* Mg3LiHg2 (space group P4/mmm): PBEsol+D3(BJ) (remark: doubtful: it includes the strain energy of another functional's geometry) formation energy -0.27 eV/atom
* trigonal scandium gallium fluoride (Sc2GaF9) (space group P-3m1), uniaxial ε_[0001] = -3.6%, ε⊥ = 0: DFT-HSE06 mean distance to the nearest neighbour 1.922 Å, shortest distance from Sc to its first shell of neighbours 1.988 Å, longest distance from Sc to its first shell of neighbours 2.000 Å
* monoclinic Fe2As2O7 (space group P2_1/c), in the unit cell of Fe2P2O7: DFT-HSE06 net magnetic moment 0.73 μB/atom
* B3 BeTe, uniaxially strained by +2.4% along [110]: DFT-HSE06 density 5.014 g/cm³, mean distance to the nearest neighbour 2.438 Å, shortest distance from Be to its first shell of neighbours 2.438 Å, longest distance from Be to its first shell of neighbours 2.461 Å, mean transverse strain -0.478 %; vs measured: unstrained BeTe (zincblende, F-43m): density 5.09 g/cm³ (calculated (X-ray) density)
* orthorhombic Bi2TeO6 (space group Cmce): DFT (LDA) (remark: doubtful: it includes the strain energy of another functional's geometry) formation energy -1.50 eV/atom
* rhombohedral intermetallic RuCo4NiIn2 (space group R-3m): DFT-PBEsol net magnetic moment 0.89 μB/atom
* trigonal RuNb3C2N2 (space group P3m1), in the unit cell of TaNb3C2N2: HSE12+SOC density of states within about 0.2 eV of the Fermi level 0.299 states/eV per atom
* orthorhombic intermetallic MgIrSn2 (space group Cmcm): DFT-PBEsol formation energy -0.37 eV/atom